CoMo₂Sb₂O₁₀ (C2/c)
functional: r2SCAN+U
computed slope of Eg versus the natural logarithm of volume: 0.52 eV
d ln μ/d ln V of the magnetic moment μ: -0.01